DFT (PBEsol) gives SrCaNiGa (space group R3m) a single-crystal elastic constant C13 of 14.28 GPa, a single-crystal elastic constant C33 of 28.56 GPa, a single-crystal elastic constant C44 of 6.34 GPa, a Drude plasma energy ħω_p averaged over directions of 4.109 eV, an ω_p (basal plane) of 4.330 eV and a Drude plasma energy ħω_p along the c axis of 3.629 eV.
DFT (PBEsol) gives Ag2ZnSn (space group I-4m2) a single-crystal elastic constant C13 of 71.96 GPa, a single-crystal elastic constant C33 of 122.8 GPa, a single-crystal elastic constant C44 of 5.72 GPa, a Drude plasma energy ħω_p averaged over directions of 7.858 eV, an ω_p (basal plane) of 7.942 eV and a Drude plasma energy ħω_p along the c axis of 7.687 eV.
DFT (PBEsol) predicts that Al₃As₂Sb (space group P3m1, no. 156) has a single-crystal elastic constant C13 of 33.97 GPa, a single-crystal elastic constant C33 of 127.8 GPa, a single-crystal elastic constant C44 of 30.81 GPa, a Hill-averaged Poisson ratio of 0.268, an empirical Vickers hardness estimate of 5.321 GPa and a v_L (polycrystal) of 5.321 km/s.
DFT (r2SCAN) gives Sc₄AlN₅ (space group I4/m, no. 87) a single-crystal elastic constant C13 of 121.0 GPa, a single-crystal elastic constant C33 of 400.0 GPa, a single-crystal elastic constant C44 of 184.8 GPa, a Hill-averaged Poisson ratio of 0.200, a v_L (polycrystal) of 10.17 km/s and a transverse acoustic velocity v_T in polycrystalline form of 6.227 km/s.
DFT (PBEsol) gives La₂EuCaMg₂ (space group I4/mmm, no. 139) a single-crystal elastic constant C13 of 22.41 GPa, a single-crystal elastic constant C33 of 29.87 GPa, a single-crystal elastic constant C44 of 27.25 GPa, a largest on-site spin moment of 6.957 μ_B, a Hill-averaged Poisson ratio of 0.252 and a v_L (polycrystal) of 3.284 km/s.
DFT-LDA predicts that CaIn₂Te₄ (space group I4/m, no. 87) has a single-crystal elastic constant C13 of 8.21 GPa, a single-crystal elastic constant C33 of 53.30 GPa, a single-crystal elastic constant C44 of 7.84 GPa, a Hill-averaged Poisson ratio of 0.265, a v_L (polycrystal) of 2.554 km/s and a transverse acoustic velocity v_T in polycrystalline form of 1.444 km/s.
DFT (PBEsol) predicts that Ca₄B₂O₆BrCl (space group P3m1, no. 156) has a single-crystal elastic constant C13 of 31.19 GPa, a single-crystal elastic constant C33 of 84.55 GPa, a single-crystal elastic constant C44 of 17.43 GPa, a Hill-averaged Poisson ratio of 0.299, a v_L (polycrystal) of 5.856 km/s and a transverse acoustic velocity v_T in polycrystalline form of 3.135 km/s.
DFT (PBEsol) predicts that Fr₂CaH₄ (space group I4/mmm, no. 139) has a single-crystal elastic constant C13 of 6.73 GPa, a single-crystal elastic constant C33 of 31.48 GPa, a single-crystal elastic constant C44 of 7.08 GPa, a Hill-averaged Poisson ratio of 0.230, a v_L (polycrystal) of 2.488 km/s and a transverse acoustic velocity v_T in polycrystalline form of 1.474 km/s.
DFT (PBEsol) predicts that Mg₂PtAg (space group P4/mmm, no. 123) has a single-crystal elastic constant C13 of 87.30 GPa, a single-crystal elastic constant C33 of 95.41 GPa, a single-crystal elastic constant C44 of 66.12 GPa, a Drude plasma energy ħω_p averaged over directions of 7.139 eV, an ω_p (basal plane) of 6.754 eV and a Drude plasma energy ħω_p along the c axis of 7.853 eV.
DFT-LDA predicts that Zn₅S₄Te (space group I4̄m2, no. 119) has a single-crystal elastic constant C13 of 63.71 GPa, a single-crystal elastic constant C33 of 103.2 GPa, a single-crystal elastic constant C44 of 44.90 GPa, a Hill-averaged Poisson ratio of 0.311, a v_L (polycrystal) of 5.064 km/s and a transverse acoustic velocity v_T in polycrystalline form of 2.654 km/s.
DFT-LDA predicts that trigonal potassium hexahydridosilicate has a single-crystal elastic constant C13 of 12.58 GPa, a single-crystal elastic constant C33 of 42.81 GPa, a single-crystal elastic constant C44 of 15.04 GPa, a Hill-averaged Poisson ratio of 0.228, a v_L (polycrystal) of 5.327 km/s and a transverse acoustic velocity v_T in polycrystalline form of 3.163 km/s.
DFT (PBEsol) gives ZrTiRu (space group I4mm, no. 107) a single-crystal elastic constant C13 of 108.7 GPa, a single-crystal elastic constant C33 of 240.7 GPa, a single-crystal elastic constant C44 of 69.41 GPa, a Drude plasma energy ħω_p averaged over directions of 4.331 eV, an ω_p (basal plane) of 4.851 eV and a Drude plasma energy ħω_p along the c axis of 3.035 eV.
DFT (PBEsol) gives Ca₂PdH₄ (space group I4/mmm, no. 139) a single-crystal elastic constant C13 of 28.77 GPa, a single-crystal elastic constant C33 of 102.2 GPa, a single-crystal elastic constant C44 of 26.21 GPa, a Hill-averaged Poisson ratio of 0.244, a v_L (polycrystal) of 5.010 km/s and a transverse acoustic velocity v_T in polycrystalline form of 2.914 km/s.
DFT (PBEsol) gives MgIn₂GeN₄ (space group I4̄, no. 82) a single-crystal elastic constant C13 of 118.5 GPa, a single-crystal elastic constant C33 of 198.3 GPa, a single-crystal elastic constant C44 of 98.69 GPa, a Hill-averaged Poisson ratio of 0.298, a v_L (polycrystal) of 6.326 km/s and a transverse acoustic velocity v_T in polycrystalline form of 3.394 km/s.
DFT (PBEsol) predicts that InB₄PSb₄ (space group I4̄, no. 82) has a single-crystal elastic constant C13 of 57.14 GPa, a single-crystal elastic constant C33 of 173.5 GPa, a single-crystal elastic constant C44 of 81.23 GPa, a Hill-averaged Poisson ratio of 0.208, an empirical Vickers hardness estimate of 10.35 GPa and a v_L (polycrystal) of 5.561 km/s.
DFT (PBEsol) gives NaScS2 (space group R3m) a single-crystal elastic constant C13 of 23.96 GPa, a single-crystal elastic constant C33 of 101.6 GPa, a single-crystal elastic constant C44 of 17.37 GPa, a Hill-averaged Poisson ratio of 0.275, a v_L (polycrystal) of 5.855 km/s and a transverse acoustic velocity v_T in polycrystalline form of 3.263 km/s.